DFT results

At the rev-vdW-DF2//r²SCAN+rVV10 level, the reaction O-H* + HfCp(OMe)3 → O-Hf(OMe)3* + CpH (HfCp(OMe)3 = (cyclopentadienyl)trimethoxohafnium) at a full inhibitor layer of (dimethylamino)trimethylsilane (bound by SiMe3(NMe2) + H* → SiC3H9* + C2H7N; 2.5 per nm²) on amorphous HfO$_2$ with 6.7 OH/nm² (1.19 nm² surface unit cell) (remark: not checked against measurements; one patch of a glass that a learned potential made) shows a transition-state energy (relative to the separated reactants) of 1.55 eV, an activation barrier (from the adsorbed state) of 2.28 eV, a shift of the transition-state energy by the inhibitor (inhibited less uninhibited surface, each at its best site) of 2.82 eV, a reaction energy (from the separated reactants to the adsorbed products) of 1.37 eV and a reaction energy (from the separated reactants to the separated products) of -0.42 eV.